Sc5NbN6 (C2/m, monoclinic) | DFT-r2SCAN | stiffness matrix element C46 2.1 GPa
Ba2AgZn6Al (C2/m, monoclinic) | DFT-r2SCAN | stiffness matrix element C11 84.5 GPa | stiffness matrix element C12 36.1 GPa | stiffness matrix element C13 27.2 GPa | stiffness matrix element C22 54.6 GPa | stiffness matrix element C23 46.0 GPa | stiffness matrix element C33 82.5 GPa
BiZnInF6 (P312, trigonal) | DFT-r2SCAN | stiffness matrix element C11 56.7 GPa | stiffness matrix element C12 54.9 GPa | stiffness matrix element C13 21.7 GPa | stiffness matrix element C33 21.8 GPa | stiffness matrix element C44 8.1 GPa | stiffness matrix element C15 -1.5 GPa
FeTe6O13 (P-1, triclinic) | r2SCAN+U | stiffness matrix element C24 -6.1 GPa | stiffness matrix element C25 9.9 GPa | stiffness matrix element C26 -12.2 GPa | stiffness matrix element C34 -10.3 GPa | stiffness matrix element C35 -11.4 GPa | stiffness matrix element C36 4.8 GPa
Ca2ScTaN4 (P2/m, monoclinic) | DFT-r2SCAN | stiffness matrix element C46 3.0 GPa
MnIr3 (P63/mmc, hexagonal) | DFT-r2SCAN | stiffness matrix element C11 492 GPa | stiffness matrix element C12 174 GPa | stiffness matrix element C13 171 GPa | stiffness matrix element C33 511 GPa | stiffness matrix element C44 97.1 GPa
C13H11NSSe (P-1, triclinic) | r2SCAN+rVV10 | stiffness matrix element C24 -6.2 GPa | stiffness matrix element C25 -0.2 GPa | stiffness matrix element C26 2.8 GPa | stiffness matrix element C34 -8.8 GPa | stiffness matrix element C35 2.7 GPa | stiffness matrix element C36 0.6 GPa
europium(III) tungstate (Eu2W3O12) (C2/c, monoclinic) | DFT-r2SCAN | stiffness matrix element C11 135 GPa | stiffness matrix element C12 30.5 GPa | stiffness matrix element C13 51.1 GPa | stiffness matrix element C22 116 GPa | stiffness matrix element C23 52.2 GPa | stiffness matrix element C33 126 GPa
scandium chromite (ScCrO3) (Pnma, orthorhombic) | r2SCAN+U | stiffness matrix element C44 80.4 GPa | stiffness matrix element C55 131 GPa | stiffness matrix element C66 112 GPa
CrB-type calcium monosilicide (Cmcm, orthorhombic) | DFT-r2SCAN | stiffness matrix element C11 104 GPa | stiffness matrix element C12 30.5 GPa | stiffness matrix element C13 30.4 GPa | stiffness matrix element C22 102 GPa | stiffness matrix element C23 29.0 GPa | stiffness matrix element C33 127 GPa
Sc2Mn2Ge2C (C2/m, monoclinic) | DFT-r2SCAN | stiffness matrix element C44 87.2 GPa | stiffness matrix element C55 69.4 GPa | stiffness matrix element C66 59.2 GPa | stiffness matrix element C15 11.6 GPa | stiffness matrix element C25 4.0 GPa | stiffness matrix element C35 -1.4 GPa
C2H5CuO4P (P21/c, monoclinic) | r2SCAN+rVV10 | stiffness matrix element C44 14.4 GPa | stiffness matrix element C55 5.0 GPa | stiffness matrix element C66 7.3 GPa | stiffness matrix element C15 4.1 GPa | stiffness matrix element C25 -0.8 GPa | stiffness matrix element C35 -0.3 GPa
Y2Rh2Zn (Immm, orthorhombic) | DFT-r2SCAN | stiffness matrix element C44 19.2 GPa | stiffness matrix element C55 35.3 GPa | stiffness matrix element C66 41.2 GPa
HfZrSi (Fmmm, orthorhombic) | DFT-r2SCAN | stiffness matrix element C11 270 GPa | stiffness matrix element C12 78.3 GPa | stiffness matrix element C13 77.2 GPa | stiffness matrix element C22 250 GPa | stiffness matrix element C23 78.3 GPa | stiffness matrix element C33 270 GPa
C8H9N3O (P-1, triclinic) | r2SCAN+rVV10 | stiffness matrix element C24 -3.3 GPa | stiffness matrix element C25 0.5 GPa | stiffness matrix element C26 5.3 GPa | stiffness matrix element C34 -1.0 GPa | stiffness matrix element C35 1.4 GPa | stiffness matrix element C36 1.7 GPa
TiPt7Ge2 (I4/mmm) | DFT-r2SCAN | stiffness matrix element C11 302 GPa | stiffness matrix element C12 188 GPa | stiffness matrix element C13 180 GPa | stiffness matrix element C33 248 GPa | stiffness matrix element C44 79.1 GPa | stiffness matrix element C66 126 GPa